| Crystal | Theory | Remark | ΔE_max of the proposed path vs. separately adsorbed reactants [eV] |
|---|---|---|---|
| reaction Ni(CH2CHCH2)(Cp)* + H* → Ni(Cp)* + CH3CHCH2* on Al-terminated NiAl(100) | rev-vdW-DF2 | this method missed its lab check; no saddle was found on the path | 0.85 |
| the reaction ZrI4* + SiI3* → ZrI3* + SiI4* on Si-terminated ZrSi2(021) (axes c < a < b) | optB88-vdW//rev-vdW-DF2 | the same calculation in rev-vdW-DF2 missed its lab check; a lower path, on which other bonds change too, may exist; the barrier may be far too high, as the top wasn't joined to the reactant; no saddle, as the path falls straight to the products; further bonds break past the saddle | 0.45 |
| AlH₃Cl* + Cu* → AlH₂Cl* + CuH* on η2-CuAl(001) (axes b < c < a) with mixed Al/Cu termination | RPBE//rev-vdW-DF2 | no saddle was found on the path | 0.62 |